{"formula": "rock-salt CdTe", "case": "-2.25% uniaxial deformation along [110]", "xc": "LDA", "mean density of states in a window of roughly ±0.2 eV centred on E_F [states/eV per atom]": 0.463, "mean Fermi speed [10⁵ m/s]": 5.741}
{"formula": "InCl", "case": "sheet", "xc": "LDA", "E_vac − E_CBM [eV]": 2.57}